{"compound": "aqueous-phase oxidation of SiH(GeH3)2-GeH3 at its Si-Ge bond by a peracetic acid/HF mixture (SiGe cluster model)", "system": "1 mol dm⁻³ preassociated etchant, 3 further water molecules treated explicitly, oxidation in one elementary step", "method": "ωB97M-V/C-PCM//B3LYP-D4", "remark": "this method missed its lab check; the change with temperature is unreliable; ωB97M-V's barriers for Ge and SiGe are far above those from measured etch rates", "base-10 logarithm of the per-bond Eyring rate in s⁻¹ at 80 °C and a pre-associated etchant concentration of 1 mol L⁻¹": -7.8}
{"compound": "amorphous In-Ga-Zn oxide (In:Ga:Zn = 2:1:3)", "system": "O atom (bonded to 1 In and 2 Zn; to 2 In and 2 Zn without the defect; 2.70 Å from the defect) at an O vacancy (charge 0; the missing O was bonded to 3 In and 1 Zn; nearest metals In at 2.2 Å, In at 2.3 Å, Zn at 2.4 Å, Zn at 3.2 Å and Zn at 3.2 Å)", "method": "LAK on r2SCAN geometries", "remark": "such values missed their lab check; a learned potential made the glass; it may ionize in a larger cell; includes a lasting rearrangement of the glass; the sign means little, as η is near 1", "oxygen-17 quadrupolar coupling C_Q [MHz]": -3.53}
{"compound": "the gas-phase ligand exchange GeH4 + SiCl4 → GeH3Cl + SiHCl3", "method": "ωB97M-V//ωB97X-D3(BJ)", "Eckart tunnelling factor κ at 100 °C for the highest TS": 1, "Eckart tunnelling factor κ at 200 °C for the highest TS": 1, "Eckart tunnelling factor κ at 300 °C for the highest TS": 1, "Eckart tunnelling factor κ at 400 °C for the highest TS": 1}
{"compound": "encounter complex for gas-phase formation of Ti(N(CH3)2)Cl3 and SiH3CH3 from Ti(CH3)Cl3 and SiH3N(CH3)2 by ligand exchange", "system": "in the singlet electronic state", "method": "PW6B95-D3(BJ)//ωB97X-D3(BJ)", "remark": "not checked against measurements", "enthalpy relative to the separated reactants at 298 K [kJ mol⁻¹]": -37.7}
{"compound": "rearranged form of bare β-Si3N4(0001)", "system": "recoil ejection of Si from the surface, kick 50° from the outward normal at a random open azimuth to the Si atom, which has 3 Si-N bonds to the surface and lies 0.66 Å below the highest atom, 1.50 nm² cell at 0 K", "method": "r2SCAN molecular dynamics", "remark": "not checked against measurements", "estimated outward kinetic energy of the ejected SiN after a recoil of 22.33 eV [eV]": 0.63, "estimated outward kinetic energy of the ejected SiN after a recoil of 23.01 eV [eV]": 1.17, "estimated residual outward kinetic energy of Si after escape, for a recoil energy of 29.36 eV [eV]": 4.20}
{"compound": "Si-H bond cleavage in SiH(SiH3)2-H (Si cluster model) by aqueous HF", "system": "direct path (no adduct), 1 extra explicit water, 1 M etchant", "method": "ωB97M-V/C-PCM//B3LYP-D4", "remark": "this method missed its lab check", "Gibbs free energy barrier at 25 °C (largest rise from the reactants or any preceding minimum) [kJ mol⁻¹]": 163.9, "log10 of the reaction rate per bond in 1/s from the Eyring equation at 25 °C with 1 M etchant": -15.9}
{"compound": "amorphous In-Ga-Zn oxide (In:Ga:Zn = 10:1:1)", "system": "In atom (bonded to 5 O; 3.86 Å from the defect) at interstitial H (charge -1; as a hydroxyl; nearest metals In at 2.7 Å, In at 2.8 Å, In at 2.8 Å, In at 3.0 Å and In at 3.0 Å)", "method": "r²SCAN", "remark": "not checked against measurements; a learned potential made the glass; metals trap two of the electrons, and in HSE06 such forms are almost never as stable as charge +1; includes a lasting rearrangement of the glass; without the cell's charged background, about 0.2 eV higher per unit of positive charge; with the core hole its sign may differ", "initial-state chemical shift of the In 1s binding energy from its mean in the defect-free film [eV]": 0.25, "initial-state In 1s core-level binding energy shift relative to the same atom in the defect-free structure [eV]": -0.10}
{"compound": "alpha-Al2O3", "space_group": "R-3c", "system": "Ge on Al's site next to a vacancy of O, net spin 1 μB at charge +2 and 0 μB at charge +1", "method": "HSE06", "remark": "one charge is never the lowest (negative U); such energies were too low in their lab check", "photon energy of vertical emission on electron capture at charge +2, if radiative [eV]": 4.05, "vertical photoionisation energy for electron release from charge state +1 [eV]": 7.73, "classical (Franck-Condon) emission energy for radiative hole capture at charge +1 [eV]": 0.39, "vertical optical transition energy for hole ionization at q = +2 [eV]": 4.06}